Computed values

We ran revTPSS on CaYPt2 (Cmcm, #63) and found that its total magnetic moment per atom is 0.00 μ_B/atom. When Y2TiO7 (C2/m, #12) is calculated with r2SCAN+rVV10, the total magnetic moment per atom is 0.00 μ_B/atom. When W2FePd (P4/nmm, #129) is calculated with r²SCAN, the total magnetic moment per atom is 0.00 μ_B/atom. When Ga2TaO5 (P-3m1, #164) is calculated with r²SCAN, the total magnetic moment per atom is 0.00 μ_B/atom. We ran r2SCAN+U on CaBiFeO4 (Pc) and found that its total magnetic moment per atom is 0.00 μ_B/atom. When ordered NbAs0.5P0.5 (Pmn2_1, #31) is calculated with r²SCAN, the total magnetic moment per atom is 0.00 μ_B/atom. We ran SCAN on Be3SiB2 (Pn-3m) and found that its total magnetic moment per atom is 0.00 μ_B/atom. We ran r2SCAN+U on CrP2O7 (P2_1/c, #14) and found that its total magnetic moment per atom is 0.20 μ_B/atom. We ran r2SCAN+rVV10 on IrO(OH) (Pnma, #62) and found that its total magnetic moment per atom is 0.00 μ_B/atom. We ran r²SCAN on Y3Rh2Sb3 (R3m, #160) and found that its total magnetic moment per atom is 0.00 μ_B/atom. We ran r²SCAN on Sr3Y2Fe2Nb2As2N6S (I4/mmm, #139) and found that its total magnetic moment per atom is 0.00 μ_B/atom. We ran r²SCAN on Zr3TaN4 (R-3m, #166) and found that its total magnetic moment per atom is 0.00 μ_B/atom. When CaCu4O6 (P-1) is calculated with r2SCAN+U+rVV10, the total magnetic moment per atom is 0.00 μ_B/atom. When YMnCoSi2 (P4/nmm, #129) is calculated with r²SCAN, the total magnetic moment per atom is 0.00 μ_B/atom. When In2IrO5 (C2/m, #12) is calculated with r²SCAN (remark: the magnetic order is undecided), the total magnetic moment per atom is 0.01 μ_B/atom. When BeGa2GeN4 (I-4, #82) is calculated with r²SCAN, the total magnetic moment per atom is 0.00 μ_B/atom. When V3Fe3Sn4 (P-1, #2) is calculated with r²SCAN, the total magnetic moment per atom is 0.00 μ_B/atom. When Fe3Ge (P6_3/mmc, #194) is calculated with r²SCAN, the total magnetic moment per atom is 1.93 μ_B/atom. In experiments on Fe3Ge (Ni3Sn type, P63/mmc), the saturation moment per atom is 1.43 μB. We ran r2SCAN+rVV10 on CaMnTiN3 (C2/m, #12) and found that its total magnetic moment per atom is 0.00 μ_B/atom. We ran r²SCAN on phosphorus oxynitride (PON) (P-6, #174) and found that its total magnetic moment per atom is 0.00 μ_B/atom. When In3Ge2 (Cmcm) is calculated with r²SCAN, the total magnetic moment per atom is 0.00 μ_B/atom. We ran r²SCAN on Cs2ScInF6 (Fm-3m, #225) and found that its total magnetic moment per atom is 0.00 μ_B/atom. We ran r2SCAN+rVV10 on Ni2Sc2Te5 (C2/m, #12) and found that its total magnetic moment per atom is 0.00 μ_B/atom. When In2MoO6 (Pbcn, #60) is calculated with r²SCAN, the total magnetic moment per atom is 0.00 μ_B/atom.